PBE0@PBE gives CdHgS2 in R3m a theoretical band gap of 1.59 eV.
DFT-PBEsol gives CuAl2-type Zr2Rh a N(E) within ~0.2 eV of EF of 1.363 states/eV per atom.
DFT-PBEsol gives the (010) surface of PtNiSi2 in Pmc21 (5.8 Å film) (remark: doubtful) a N(E) within ~0.2 eV of EF of 0.632 states/eV per atom.
DFT-PBEsol predicts that tetragonal Ba2CaPbTi4O12 in I4/mmm, No. 139 (remark: doubtful: the cell and its end members may not have kept one structure) has a mixing energy relative to BaCaTi2O6 and BaPbTi2O6 in the P4/mmm structure of 1.960 meV/atom.
LDA (VWN) predicts that cubic Mg3ZnS4 in Pm-3m, No. 221 has a theoretical ε(lowest unoccupied) − ε(highest occupied) of 0.000 eV.
DFT-PBEsol gives monoclinic HfTiGe2Si2 in C2, No. 5 an E_f of -0.55 eV per atom.
PET-OMat-S (machine-learned potential) gives the (100) surface of TiWNi4 in C2/m (3.9 Å film) an E_surf of 2.46 J/m².
HSE06@PBE predicts that spinel CdAl2O4 in Fd-3m has a theoretical band gap of 4.22 eV.